Computed values

| Compound | System | Theory | Remark | Result |
|---|---|---|---|---|
| 4H-silicon carbide | Be–P complex (BeSi–PC), 4H polytype, charge 0, spin 1/2, on the hexagonal site of Si and the quasi-cubic site of C, about C1 symmetry, nucleus: C with 1 Be at 1.81 Å and 3 Si at 1.85 to 1.86 Å, 3.0 Å from the atom with the most spin | PBEsol on HSE06 geometries | - | isotropic HFCC for ¹³C 3.55 MHz; dipolar ¹³C hyperfine coupling constant T (A∥ = a_iso + 2T) 5.41 MHz; spin density integrated over the atom's Voronoi cell 0.052 electrons |
| cubic diamond (carbon) | Ag at a substitutional site (AgC), charge 0, spin 3/2, about Td symmetry, nucleus: C with 3 C at 1.49 Å and 1 Ag at 1.90 Å, 1.9 Å from the atom with the most spin, mean of 4 alike | r2SCAN on HSE06 geometries | in a test radical the isotropic part was over 25% off the all-electron value | isotropic HFCC for ¹³C 27.2 MHz; dipolar ¹³C hyperfine coupling constant T (A∥ = a_iso + 2T) 17.4 MHz |